With DD-r²SCAN, we obtain for Hg on the Hf site (Hg(Hf)) in monoclinic HfO2 (net spin 0 μB at charge 0 and 1 μB at charge -1) (remark: a lower electronic state was found; such values missed their lab check) a relaxation energy (charge 0, from the geometry of charge -1) of 1.64 eV and a relaxation energy (charge -1, from the geometry of charge 0) of 4.37 eV.